{"compound": "Mg2MnPd5", "space_group": "Pbam", "method": "r2SCAN", "E_form [eV per atom]": -0.57}
{"compound": "Y2ScSe4", "space_group": "Imma", "method": "r2SCAN+rVV10", "E_form [eV per atom]": -2.09}
{"compound": "Tm5Pt4", "space_group": "Pnma", "method": "r2SCAN", "E_form [eV per atom]": -1.34}
{"compound": "Ca3In2O6", "space_group": "Pmc2_1", "method": "r2SCAN", "E_form [eV per atom]": -2.58}